compound & system & method & remark & result \\
\hline
surface reaction Al(CH$_3$)$_3$(ads) → Al(CH$_3$)$_2$(ads) + CH$_3$(ads) on Mo(321) at an initial CH$_3$ coverage of 7.2 nm⁻² & simulation cell of 1.11 nm² in the surface plane & harmonic transition-state theory on r2SCAN+rVV10//rev-vdW-DF2 & the same calculation in rev-vdW-DF2 missed its lab check on clean surfaces' barriers; it may split as it lands; the saddle has no imaginary mode on a rigid slab; the layer rearranges into a higher form than its reference, and a lower one may exist; the search may have missed a lower arrangement of the layer; may be too fast, as any rise to the separated fragments isn't counted & log10 of the forward rate constant in s⁻¹ (200 °C) 1.9; log10 of the forward rate constant in s⁻¹ (300 °C) 3.2; log10 of the forward rate constant in s⁻¹ (400 °C) 4.1 \\
CH$_3$C(O)$_2$CHC(CH$_3$)O(ads) → CH$_3$C(O)$_2$CHC(CH$_2$)O(ads) + H(ads) on the Rh(100) surface & - & harmonic transition-state theory on RPBE//rev-vdW-DF2 & - & log10 of the forward rate constant in s⁻¹ (200 °C) 10.1; log10 of the forward rate constant in s⁻¹ (300 °C) 10.5; log10 of the forward rate constant in s⁻¹ (400 °C) 10.8; log10 of the backward rate constant in s⁻¹ (300 °C, per site at unit coverages) 6.9 \\
elementary step IrF$_6$* + H* ⟶ IrF$_5$* + HF* on H-precovered Ir(211) at 5.5 H per nm² & simulation cell of 1.09 nm² in the surface plane & harmonic transition-state theory on r2SCAN+rVV10//rev-vdW-DF2 & the same calculation in rev-vdW-DF2 missed its lab check on clean surfaces' barriers; only an estimate, as no saddle converged; may be too fast, as any rise to the separated fragments isn't counted & log10 of the forward rate constant in s⁻¹ (200 °C, per site at unit coverages) 4.2; log10 of the forward rate constant in s⁻¹ (300 °C, per site at unit coverages) 5.8; log10 of the forward rate constant in s⁻¹ (400 °C, per site at unit coverages) 7.0 \\
reaction Ru(hfac)2(CO)2* + H* → Ru(hfac)(CO)2* + Hhfac* on Ru(0001) precovered with 5.0 H per nm² & 1.59 nm² cell, Hhfac: hexafluoroacetylacetone (enol), hfac: hexafluoroacetylacetonate & harmonic transition-state theory on RPBE//rev-vdW-DF2 & the layer rearranges into a higher form than its reference, and a lower one may exist; the search may have missed a lower arrangement of the layer; DFT didn't follow the whole path; may be too fast, as any rise to the separated fragments isn't counted & log10 of the forward rate constant in s⁻¹ (200 °C, per site at unit coverages) 10.9; log10 of the forward rate constant in s⁻¹ (300 °C, per site at unit coverages) 11.5; log10 of the forward rate constant in s⁻¹ (400 °C, per site at unit coverages) 11.9 \\
AlH(CH$_3$)$_2$I* → AlH(CH$_3$)$_2$* + I* on Al/Cu-terminated θ-CuAl$_2$(101) & - & harmonic transition-state theory on rev-vdW-DF2 & this method missed its lab check on barriers; a bond is so stretched that an adsorbate may be little more than its pieces; the barrier may be far too high, as the path may not begin at the reactant's lowest pose & log10 of the forward rate constant in s⁻¹ (200 °C) 8.8; log10 of the forward rate constant in s⁻¹ (300 °C) 9.5; log10 of the forward rate constant in s⁻¹ (400 °C) 10.0 \\
the reaction Al(CH3CH(CH2)CH3)3* → Al(CH3CH(CH2)CH3)2* + CH3CH(CH2)CH3* on Al-terminated RuAl(100) precovered with 1.9 Me-amd per nm² & 1.61 nm² cell, Me-amd: N,N'-dimethylacetamidinate & harmonic transition-state theory on optB88-vdW//rev-vdW-DF2 & the same calculation in rev-vdW-DF2 missed its lab check on clean surfaces' barriers; the barrier may be far too high, as the path may not begin at the reactant's lowest pose; the saddle has no imaginary mode on a rigid slab; may be too fast, as any rise to the separated fragments isn't counted & log10 of the forward rate constant in s⁻¹ (200 °C) 7.9; log10 of the forward rate constant in s⁻¹ (300 °C) 8.9; log10 of the forward rate constant in s⁻¹ (400 °C) 9.6 \\